Simulation summary

formula; symmetry; case; theory; c [Å]; ρ [g/cm³]; ⟨d_NN⟩ [Å]; distance from titanium to the closest atom in its first coordination shell [Å]; longest Ti bond length in the first coordination shell [Å]; strain perpendicular to the (100) plane [%]
Nb8Ti; #139; -3.6% isotropic strain within the (100) plane; DFT-r2SCAN; 3.179; 8.422; 2.817; 2.827; 2.827; 4.206